{"compound": "Ag1 Co3 Nb1 Ni1", "space_group": "R3m", "method": "MACE-MPA-0 (machine-learned potential)", "shear modulus (VRH average) [GPa]": 87.57, "isotropic Young's modulus in the Voigt–Reuss–Hill (VRH) scheme [GPa]": 229.6, "frequency of the highest optical mode at Γ in the computed cell [cm^-1]": 304.8, "E_mix (ref. NbAgCo4 and NbAgNi4, both F-43m) [meV per atom]": 5.764, "Voigt-Reuss-Hill Poisson ratio ν_VRH": 0.311, "longitudinal acoustic velocity (polycrystalline average) [km/s]": 5.825}
{"compound": "H1 Te1 Y1", "space_group": "P63/mmc", "method": "PET-OMat-S (machine-learned potential)", "B0 [GPa]": 54}
{"compound": "C1 In2 O1", "space_group": "I-42d", "method": "WC", "N(E) within ~0.2 eV of EF [states/eV per atom]": 0.126}
{"compound": "Al3 As1 Ga1 Sb3", "space_group": "Pmm2", "method": "LDA", "V/N [Å3/atom]": 27.0}